Computed values

| formula | space group | system | lab value | functional | remark | result |
|---|---|---|---|---|---|---|
| orthorhombic GeSi5 | Imm2, no. 44 | P = 6 GPa | - | DFT-PBEsol | - | softest optical mode frequency at q = 0 (negative if unstable) 102.2 cm^-1; average lattice thermal conductivity at 300 K 51.12 W/(m·K); Tr(κL)/3 at 300 K with zero isotopic mass variance 55.31 W/(m·K) |
| cubic Mn4ScTi | F-43m, no. 216 | - | - | PBEsol+SOC | doubtful | mean density of states in a window of roughly ±0.2 eV centred on EF 1.379 states/eV per atom; highest spin magnetic moment among all atomic sites 1.327 μ_B; largest magnitude of the atomic orbital moment μL 0.012 μ_B |
| tetragonal CuGeNb | I4/mmm, no. 139 | - | - | DFT-r2SCAN | - | phonon resistivity ρph perpendicular to c at T = 300 K 23.52 uOhm cm; ρph(300 K) along c 25.87 uOhm cm; electron-phonon coupling parameter 0.219; electronic mean free path ℓ at 300 K 12.15 nm |
| rhombohedral Mg3Pb4S7 | R-3m, no. 166 | +1.5% [0001] uniaxial strain | - | DFT-PBEsol | without LO-TO splitting | highest optical phonon frequency at Γ 325 cm^-1 |
| rhombohedral Cd4S4SeZn | R3m, no. 160 | under biaxial strain of +2.4% in the (0001) plane | - | PBEsol+U | - | calculated Eg^dir 0.903 eV |
| tetragonal Al2Co3Hf | P4/mmm, no. 123 | - | - | r2SCAN+rVV10 | - | mean atomic volume 12.5 Å3/atom |
| La2Pd2SiAs | P-6m2 | at 2 GPa | - | DFT-HSE06 | - | mean density of states in a window of roughly ±0.2 eV centred on EF 0.376 states/eV per atom |
| weberite-type La3O7Ta | - | - | band gap = 4.6 eV (orthorhombic weberite) | evGW0@r2SCAN | - | calculated Eg^dir 5.728 eV |